DFT results

PBEsol on r2SCAN geometries gives vacancy-mediated iridium diffusion in pentatitanium trisilicide (Ti₅Si₃) (space group P6₃/mcm, No. 193) (Ti-site substitutional–vacancy pair, vacancy also on the Ti site) (remark: the same calculation in r2SCAN missed its lab check) a diffusion activation energy at constant vacancy concentration of 2.68 eV.